transition-state theory on RPBE//r²SCAN+rVV10 run on (0001)-oriented LaF3 surface, ligand transfer F* + AlCl(CH3)2 → CH3* + AlFCl(CH3), which hands CH3 to a top La atom (originally bonded to 9 F; already with 2 CH3 in place of as many F), surface area of 1.33 nm² per cell (remark: r2SCAN+rVV10 missed its lab check on barriers; a higher saddle may lie on the way) finished: common logarithm of the reaction frequency per free site in s⁻¹ at 350 °C, gas supplied at 1 Torr = -14.6, log10 of the unimolecular rate constant in s⁻¹ at 150 °C, adsorbed state to transition state = -13.3, log10 of the unimolecular rate constant in s⁻¹ at 250 °C, adsorbed state to transition state = -8.4, log10 of the unimolecular rate constant in s⁻¹ at 350 °C, adsorbed state to transition state = -5.1
PBEsol ΔSCF on r²SCAN geometries run on m-HfO2(001) between two Ti3AlC(001) contacts, O atom (bonded to 1 Al at 1.86 Å and 2 Hf at 2.03 to 2.08 Å; 3.1 Å from the defect's centre; 2.0 Å into the monoclinic HfO2(001) from the electrode's outer plane) at Si on Ti's site (in the electrode's outer plane) in a stack (remark: atoms' shifts narrowly missed their lab check; one small model of the interface; atoms move off their sites; the stack's own moments are left out) finished: O 1s core-level shift relative to the same atom in the defect-free structure = 0.13 eV, initial-state contribution to the O 1s core-level shift relative to the same atom without the defect = -0.01 eV, final-state contribution to the O 1s core-level shift relative to the same atom without the defect = 0.14 eV
binary-encounter-Bethe (BEB) theory on G0W0 levels//ωB97X-D3(BJ) run on gaseous TaCl3, name: tantalum trichloride (remark: not checked against measurements; a ground state's spin is unsure; spin-contaminated) finished: total electron-impact ionization cross section at 8 eV = 0.115 Å², total electron-impact ionization cross section at 10 eV = 0.645 Å², total electron-impact ionization cross section at 12 eV = 1.11 Å², total electron-impact ionization cross section at 15 eV = 2.95 Å², total electron-impact ionization cross section at 20 eV = 6.77 Å², total electron-impact ionization cross section at 30 eV = 11.4 Å²
harmonic transition-state theory on optB88-vdW//rev-vdW-DF2 run on the reaction Hf(CH3O)(MeCp)2* → Hf(MeCp)2* + CH3O* on Si-terminated HfSi(210) (axes b < c < a) (remark: the same calculation in rev-vdW-DF2 missed its lab check on barriers) finished: decadic logarithm of the forward rate coefficient in s⁻¹ at 200 °C = 0.0, decadic logarithm of the forward rate coefficient in s⁻¹ at 300 °C = 2.3, decadic logarithm of the forward rate coefficient in s⁻¹ at 400 °C = 4.0, log10 of the reverse rate constant in s⁻¹ at 300 °C, per site at unit coverages = 9.1
GGA-PBEsol run on F in hcp Ru at the symmetric tilt grain boundary with boundary plane (10-13) and rotation axis [1-210], areal solute density 1/0.67 nm⁻² (remark: the same calculation in r2SCAN missed its lab check) finished: lowest segregation energy, referenced to a substitutional site in bulk Ru (negative values favour segregation) = -1.54 eV
HSE run on interstitial H near the interface of Al2O3 on cation-terminated In0.5Ga0.5As(001), 0.6 Å into the amorphous Al2O3 from interface 1, the upper cation-terminated (001) face of In0.5Ga0.5As against Al2O3, bonded to 1 O at charge +1, bonded to 1 O at charge -1, Fermi level at the VBM of In0.5Ga0.5As, against H2 molecules (remark: one site in one model; includes a wider rearrangement of the stack; the H stays a proton, with its electrons on the stack's own atoms; not checked against measurements) finished: formation energy (q = -1) = 1.71 eV
r²SCAN molecular dynamics run on rearranged form of bare monoclinic HfO2(001), then modified (O replaced by S: 0.9 per nm²), recoil ejection of HfS from the surface, kick along the outward normal to the group HfS as a whole with ligands that it shared with its neighbours, which has 5 Hf-O and 2 S-Hf bonds to the surface and whose Hf lies 0.88 Å below the highest atom, 1.06 nm² cell at 0 K, one trajectory after a recoil of 21.61 eV, the departing fragment being the kicked atoms with any ligands that hung on them, less any that have broken away finished: fragment magnetic moment from atomic-sphere integration, t = 118.75 fs = 0.32 μB, fragment magnetic moment from atomic-sphere integration, t = 155.43 fs = 0.48 μB, fragment magnetic moment from atomic-sphere integration, t = 198.06 fs = 0.25 μB, fragment magnetic moment from atomic-sphere integration, t = 242.65 fs = 0.37 μB
HISS run on cubic InP (F-43m, cubic), In-on-P antisite, net magnetization 2 μB (q = 0), 1 μB (q = -1) (remark: such values missed their lab check) finished: emission FWHM at 0 K for electron capture in charge state 0 = 0.17 eV, spectral width of the emission at T = 0 K (h⁺ capture, initial q = -1) = 0.16 eV
LAK on r²SCAN geometries run on a-InGaZnO (In:Ga:Zn = 1:2:1), O atom (bonded to 2 In and 2 Ga; 3.77 Å from the defect) at interstitial H (charge -1; as a hydroxyl; nearest metals Zn at 2.3 Å, Zn at 2.4 Å, Zn at 2.6 Å, Ga at 2.8 Å and Ga at 3.5 Å) (remark: such values missed their lab check; a learned potential made the glass; metals trap two of the electrons, and in HSE06 such forms are almost never as stable as charge +1; includes a lasting rearrangement of the glass) finished: ¹⁷O NMR quadrupolar coupling parameter C_Q = 2.58 MHz
RPBE//r²SCAN+rVV10 run on clean GaP(001)-2×4 with mixed dimers, neutral Si atom on Ga's site, 2.36 nm² cell (remark: r2SCAN+rVV10 missed its lab check; the reference's carrier lies at the surface, so it depends on that one's depth) finished: segregation energy from the 6th layer to the outermost layer, negative when segregation is favoured = -0.14 eV, segregation energy from the sixth atomic layer to the second atomic layer (a fourfold site next to one cation) (negative if favourable) = -0.36 eV, segregation energy from the sixth atomic layer to the second atomic layer (a fourfold site next to two cations) (negative if favourable) = -0.37 eV, segregation energy from the sixth atomic layer to the second atomic layer (a threefold site next to one cation) (negative if favourable) = -0.15 eV, segregation energy to the 4th atomic layer from the 6th (negative = energetically favored) = -0.34 eV
r²SCAN with semicore states run on Ga-Zn-O in the amorphous phase (Ga:Zn at. ratio 1:5), O atom (bonded to 2 Ga and 1 Zn at 1.83 to 2.01 Å), quenched structure 3, no defects (remark: such values missed their lab check; a learned potential made the glass) finished: ¹⁷O NMR quadrupolar coupling parameter C_Q = 5.12 MHz
r²SCAN run on Ga,P-codoped polar orthorhombic Hf0.5Zr0.5O2 (Pca2₁) with 3.12% Ga and 3.12% P on the cation sites, zero external stress, one special quasi-random Hf15Zr15GaPO64 cell, domain-wall-free switching with interchange of the spacer and polar layers (remark: not checked against measurements) finished: E_reversed − E_initial (dopants fixed in place) = -11.1 meV per formula unit, ferroelectric polarization Ps along c, half of the total reversal 2P_s = 41.5 μC cm⁻²
DD-PBE0 on HSE06 geometries run on ordered Hf0.5Zr0.5O2 (Pc, monoclinic), Ag substituting for Hf, polar orthorhombic phase, Hf and Zr in alternate (001) planes, charge -2, spin 1/2, about C1 symmetry, nucleus: Hf with 7 O at 2.05 to 2.26 Å, 3.7 Å from the atom with the most spin (remark: hardly checked against measurements for such a metal; the isotropic part lacks core polarization) finished: isotropic component of the ¹⁷⁷Hf hyperfine tensor = 2.47 MHz, dipolar ¹⁷⁷Hf hyperfine coupling constant T (A∥ = a_iso + 2T) = 0.82 MHz
RPBE ΔSCF on r²SCAN+rVV10 geometries run on uncovered (111) face of iridium, Cl atom (bonded to P; one of 3 alike) of intact adsorbed PCl3, at a coverage of 0.98/nm² (remark: not checked against measurements; at best metastable, as a reacted form is lower) finished: BE(Cl 2p3/2) + Φ(adsorbate-free surface) − BE(Cl 2p3/2, Cl bonded to P in PCl3 gas) = -1.78 eV
r²SCAN+rVV10//rev-vdW-DF2 run on surface reaction SiH2I2* → SiHI2* + H* on silicon-terminated tetragonal MoSi2(112) precovered with 4.0 N(CH3)2/nm², in-plane cell area 1.24 nm² (remark: not checked against measurements; the surface itself rearranges) finished: reaction energy at infinite separation of the adsorbed species = -0.15 eV
r²SCAN run on amorphous InGaZnO4 of low density (5.24 g/cm³), O atom (bonded to 3 Ga; 2.83 Å from the defect) at an O vacancy with one H 2.5 Å away (charge -1; as H on metal; the missing O was bonded to 1 In and 2 Zn; the metals nearest to the vacant site are Zn at 1.2 Å, In at 1.9 Å, Zn at 2.8 Å, Ga at 3.1 Å and Ga at 3.4 Å) (remark: not checked against measurements; a learned potential made the glass; metals trap two of the electrons, and in HSE06 such forms are almost never as stable as charge +1; without the cell's charged background, about 0.2 eV higher per unit of positive charge; with the core hole its sign may differ) finished: initial-state contribution to the O 1s binding energy shift from the average over O atoms in the defect-free film = 0.38 eV, O 1s binding energy shift without final-state effects, relative to the same atom in the absence of the defect = -0.25 eV
r²SCAN run on GaN in the flat-layer P6_3/mmc-type hexagonal structure (planarity imposed), with Zn on 37.5% and Mo on 12.5% of cation sites, zero external stress, random alloy modelled by one Ga24Zn18Mo6N48 SQS (remark: not checked against measurements; an electronic state is unsure) finished: lattice constant a = 3.342 Å, c-axis length = 4.783 Å
r²SCAN+rVV10 run on (101)-oriented alpha-cristobalite SiO2 with 4.9 Q3 Si-OH surface sites per nm², band of the antisymmetric N-C stretch of CH3 bonded to N (3 modes per cell) at the reacting site after the step Zn-O-H* + Hf(NMe2)4 → Zn-O-Hf(NMe2)3* + HNMe2 (earlier: ZnMe2 binds at O-H and loses Me as CH4, then H2O replaces the grafted group's Me with OH, releasing CH4), in-plane cell area of 1.6 nm² (remark: the product may have lower forms) finished: d_avg of the bonds involved in the stretching mode = 1.455 Å, bond-projected interatomic force constant in Cartesian coordinates = 20.1 eV/Å², relative contribution of the named vibration to the band = 78 %
harmonic transition-state theory on optB88-vdW//rev-vdW-DF2 run on reaction AlH3(N(CH3)3)* → AlH3* + N(CH3)3* on Al-terminated Al3Ta(110) precovered with 17.2 Al per nm², in-plane cell area 1.4 nm² (remark: the same calculation in rev-vdW-DF2 missed its lab check on clean surfaces' barriers; may be too fast, as any rise to the separated fragments isn't counted) finished: decadic logarithm of the forward rate coefficient in s⁻¹ at 200 °C = 5.8, decadic logarithm of the forward rate coefficient in s⁻¹ at 300 °C = 7.1, decadic logarithm of the forward rate coefficient in s⁻¹ at 400 °C = 8.0, log10 of the reaction probability per incident gas molecule at 300 °C = -4.5
CCSD(T)//ωB97X-D3(BJ) run on gas-phase dissociative electron attachment e⁻ + PMe2(NEtMe) → PMe(NEtMe) + CH3⁻ (remark: not checked against measurements) finished: 0 K thermochemical threshold energy = 2.89 eV
r²SCAN run on Ru at the coincidence interface of Rh(111) with bcc Ta(110), substituting on the most open Rh site, one solute atom per 0.75 nm², matched at 6:5 surface cells, rotated by 19.5°, Ta strained by -0.4% and -2.4% (remark: not checked against measurements; an idealized interface, with no sites tried inside the Ta) finished: solute segregation energy, referenced to a substitutional site in bulk Rh (negative values favour segregation) = 0.23 eV
PBEsol on r²SCAN geometries run on NiSi2 (Fm-3m, cubic), Ag substituting for Ni (remark: not checked against measurements) finished: defect formation energy of dissolved Ag, chemical potentials fixed by bulk Ag and bulk Ni = 3.51 eV
GGA-PBEsol run on hydroxylated h-La2O3(0001) (10.0 OH nm⁻²), band of the O-H stretch of hydrogen-bonded OH bonded to three La (one mode per cell) at the reacting site after the step O-H* + MoO2Cl2 → O-MoO2Cl* + HCl, in-plane cell area of 1.2 nm² (remark: not checked against measurements; one of several forms of this termination; the product may have lower forms) finished: IIR per cell (E ⊥ surface) = 24 km/mol
RPBE on rescaled PBEsol geometries run on Pt (Fm-3m, cubic), surface step with line direction [010] on the (100) plane, obtained from the unreconstructed stepped (501) surface with single-layer steps and 9.8 Å terraces (remark: such dipoles came out smaller than the few measured ones) finished: electric dipole moment of one repeat length of step (positive for work function change ΔΦ < 0) = 0.165 D
PBEsol with a finer k-mesh on r²SCAN+rVV10 geometries run on short-circuited TiN(111)/Hf0.5Zr0.5O2(001)/TiN(111) capacitor with a polar Pca2_1 film and Ti-terminated electrodes, 8 cation planes thick, ordered alloy, rock-salt TiN strained to fit the film, abrupt single-domain model, polarization counted from cubic fluorite, with 1/2 F added for each outermost cation at its top interface, at the bottom electrode (remark: the same calculation in r2SCAN+rVV10 missed its lab check; sensitive to spin; includes any change in the interface's bonding) finished: change in electron Schottky barrier height on polarization reversal (P away from minus toward the electrode) = 0.43 eV
DD-PBE0 on HSE06 geometries run on zinc-blende Si0.5Ge0.5, interstitial Mn atom, an ordered alloy, charge +1, spin 2, about C3v symmetry, nucleus: Ge with 4 Si at 2.39 to 2.40 Å, 4.9 Å from the atom with the most spin, mean of 3 alike finished: Voronoi spin population of the atom = 0.018 electrons
r²SCAN run on amorphous In-Ga oxide (In:Ga = 2:1), O atom (bonded to 2 In and 1 Ga; 3.69 Å from the defect) at interstitial H (charge +1; as a hydroxyl; nearest metals In at 2.4 Å, In at 2.4 Å, In at 3.0 Å, Ga at 3.1 Å and Ga at 3.1 Å) (remark: not checked against measurements; a learned potential made the glass; without the cell's charged background, about 0.2 eV higher per unit of positive charge; with the core hole its sign may differ) finished: initial-state contribution to the O 1s binding energy shift from the average over O atoms in the defect-free film = -0.02 eV, O 1s binding energy shift without final-state effects, relative to the same atom in the absence of the defect = 0.03 eV
r²SCAN on r²SCAN+rVV10 geometries run on uncovered (110) face of molybdenum, surface Mo atom (bonded to 10 Mo, and to O of the adsorbate; 0.2 Å above the adsorbate-free surface's top heavy atom; one of 2 alike) beside intact adsorbed Ti(OMe)4, at a coverage of 0.89/nm² finished: Q_Bader of Mo (ground state) = 0.29 e, Bader atomic charge q(Mo) in the core-hole final state, hole charge counted = -0.16 e
r²SCAN with semicore states run on amorphous In-Ga-Zn oxide (In:Ga:Zn = 4:1:1), O atom (bonded to 3 In at 2.05 to 2.14 Å), defect-free, quenched sample 5 (remark: such values missed their lab check; a learned potential made the glass) finished: ¹⁷O NMR quadrupolar coupling parameter C_Q = 2.97 MHz
DD-PBE0 on HSE06 geometries run on 2H-AlN, Ca substituting for Al complexed with Si substituting for Al, charge +1, spin 1/2, about C1 symmetry, nucleus: Al with 4 N at 1.86 to 1.90 Å, 1.9 Å from the atom with the most spin, the higher in isotropic coupling's size of 2 such (remark: the isotropic part lacks core polarization) finished: ²⁷Al Fermi contact coupling A_iso = -28.3 MHz, ²⁷Al anisotropic hyperfine constant b (A∥ = a + 2b) = 0.86 MHz
r²SCAN-D4/SMD//B3LYP-D4 run on Sn–O bond rupture of the Sn(OH)3–OZn(OH)(H2O)2 cluster by water-solvated HF2⁻ (model for oxides of In, Ga, Zn or Sn, as in IGZO or ITO), 3 additional explicit water molecules, 1 M etchant, pathway in which the metal first binds the incoming group (remark: this method missed its lab check; includes the metal's uptake of water; the metal may hold too few waters; forms with a further bridge, which can be much lower, were left out) finished: Gibbs free energy of the reactant complex relative to the separated reactants at 25 °C = -113.8 kJ mol⁻¹
HSE run on zinc-blende GaP, Hf substituting for Ga, charge 0, spin 1/2, about D2 symmetry, nucleus: Ga with 4 P at 2.35 to 2.36 Å, 3.9 Å from the atom with the most spin, mean of 4 alike, the higher in isotropic coupling's size of 2 such finished: Voronoi spin population of the atom = 0.011 electrons, atomic s spin population ρs (PAW sphere) = 0.006 electrons, spin-up minus spin-down p occupation in the atom's PAW sphere = 0.004 electrons